First-principles data

Experimentally, TlCl (Pm-3m) has a zone-centre LO phonon of 158 cm⁻¹ (infrared reflectivity oscillator fit). Within GGA-PBEsol, CsCl-type TlCl is found to have a highest phonon at Γ with LO-TO splitting of 160 cm⁻¹ and a LO phonon at Γ of 160 cm⁻¹.
Within r²SCAN+D3, 2H-WSe2 (P63/mmc) is found to have a highest phonon at Γ with LO-TO splitting of 311 cm⁻¹.